{"compound": "AlN(11-20) (clean surface)", "system": "neutral In atom on Al's site, in-plane supercell area of 1.07 nm²", "method": "r2SCAN+rVV10", "remark": "this method missed its lab check", "segregation energy from the fifth atomic layer to the top atomic layer (negative if favourable) [eV]": -0.73, "segregation energy from the fifth atomic layer to the second atomic layer (negative if favourable) [eV]": -0.04, "segregation energy from the fifth atomic layer to the third atomic layer (negative if favourable) [eV]": -0.12, "segregation energy from the fifth atomic layer to the fourth atomic layer (negative if favourable) [eV]": 0.03}
{"compound": "hydrogen-covered 4H-SiC(11-20)", "system": "neutral Al atom on Si's site, A = 1.07 nm² per surface cell", "method": "HSE06-D3(BJ)//r2SCAN+rVV10", "remark": "r2SCAN+rVV10 missed its lab check; its electronic state is in doubt", "segregation energy from the fifth atomic layer to the top atomic layer (negative if favourable) [eV]": 0.34, "segregation energy from the fifth atomic layer to the second atomic layer (negative if favourable) [eV]": 0.10, "E_seg (atomic layer 5 → 3, negative if favorable) [eV]": -0.01, "segregation energy from the fifth atomic layer to the fourth atomic layer (negative if favourable) [eV]": 0.00, "segregation energy from the fifth atomic layer to the top atomic layer, with that site's H gone to the gas as ½ H2 (negative if favourable) [eV]": -1.04}
{"compound": "hydrogen-covered 4H-SiC(000-1)", "system": "neutral B atom on C's site, A = 0.98 nm² per surface cell", "method": "rev-vdW-DF2//r2SCAN+rVV10", "remark": "r2SCAN+rVV10 missed its lab check", "segregation energy from the fifth atomic layer to the top atomic layer (negative if favourable) [eV]": -0.24, "E_seg (atomic layer 5 → 3, negative if favorable) [eV]": -0.02, "segregation energy from the fifth atomic layer to the top atomic layer, with that site's H gone to the gas as ½ H2 (negative if favourable) [eV]": 0.79}
{"compound": "clean (11-20) face of GaN", "system": "neutral C atom on N's site, A = 1.14 nm² per surface cell", "method": "r2SCAN+rVV10", "remark": "this method missed its lab check", "segregation energy from the fifth atomic layer to the top atomic layer (negative if favourable) [eV]": -0.88, "segregation energy from the fifth atomic layer to the second atomic layer (negative if favourable) [eV]": -0.26, "E_seg (atomic layer 5 → 3, negative if favorable) [eV]": -0.18, "segregation energy from the fifth atomic layer to the fourth atomic layer (negative if favourable) [eV]": 0.00}
{"compound": "hydrogen-covered 4H-SiC(000-1)", "system": "neutral N atom on C's site, A = 0.98 nm² per surface cell", "method": "HSE06-D3(BJ)//r2SCAN+rVV10", "remark": "r2SCAN+rVV10 missed its lab check; its electronic state is in doubt", "segregation energy from the fifth atomic layer to the top atomic layer (negative if favourable) [eV]": 0.64}
{"compound": "AlN(11-20) (clean surface)", "system": "neutral P atom on N's site, in-plane supercell area of 1.07 nm²", "method": "RPBE//r2SCAN+rVV10", "remark": "r2SCAN+rVV10 missed its lab check", "segregation energy from the fifth atomic layer to the top atomic layer (negative if favourable) [eV]": -3.34, "segregation energy from the fifth atomic layer to the second atomic layer (negative if favourable) [eV]": -0.49, "segregation energy from the fifth atomic layer to the third atomic layer (negative if favourable) [eV]": -0.34, "segregation energy from the fifth atomic layer to the fourth atomic layer (negative if favourable) [eV]": -0.04}
{"compound": "hydrogen-covered 4H-SiC(0001)", "system": "neutral Sn atom on Si's site, A = 0.98 nm² per surface cell", "method": "rev-vdW-DF2//r2SCAN+rVV10", "remark": "r2SCAN+rVV10 missed its lab check", "segregation energy from the fifth atomic layer to the top atomic layer (negative if favourable) [eV]": -0.64, "E_seg (atomic layer 5 → 3, negative if favorable) [eV]": -0.15}
{"compound": "hydrogen-covered (000-1) surface of 4H-SiC", "system": "neutral P atom on C's site, in-plane supercell area of 0.98 nm²", "method": "r2SCAN+rVV10", "remark": "this method missed its lab check; a state is metallic, and so sensitive to the k-mesh", "segregation energy from the fifth atomic layer to the top atomic layer (negative if favourable) [eV]": -0.84, "segregation energy from the fifth atomic layer to the third atomic layer (negative if favourable) [eV]": -0.17, "segregation energy from the fifth atomic layer to the top atomic layer, with that site's H gone to the gas as ½ H2 (negative if favourable) [eV]": -2.68}